Formula, Case, Theory, Mean germanium–carboxyl oxygen bond length [Å], Ge–water bond distance (avg.) [Å], Number of H-bonds donated to outer-shell waters, "Hydrogen-bond number NHB (donor: outer waters, acceptor: solute)"
aqueous [Ge(C2O4)(H2O)] complex, "trigonal pyramidal, singlet, ligand bound by 2 carboxyl O; ligand, in any protonation state: oxalate", B3LYP-D4/C-PCM with 12 explicit outer waters, 2.000, 1.952, 2, 3